Computed values

Ni on Sn's site in rutile SnO2 [P42/mnm] (net spin 0 μB at charge 0 and 1 μB at charge -1, in a metastable form at charge -1) was studied in DD-r2SCAN (remark: a lower electronic state was found; such values missed their lab check), where its reorganization energy in charge state 0, from the optimized geometry of charge state -1 equals 0.94 eV, its Huang–Rhys factor for lattice relaxation after the charge-state change -1 → 0, evaluated in charge state 0 equals 17, its effective vibrational quantum ħΩ at charge 0 along the generalized coordinate Q between charge states 0 and -1 equals 49 meV, its reorganization energy in charge state -1, from the optimized geometry of charge state 0 equals 1.00 eV, its Huang–Rhys factor for lattice relaxation after the charge-state change 0 → -1, evaluated in charge state -1 equals 19 and its effective vibrational quantum ħΩ at charge -1 along the generalized coordinate Q between charge states 0 and -1 equals 48 meV.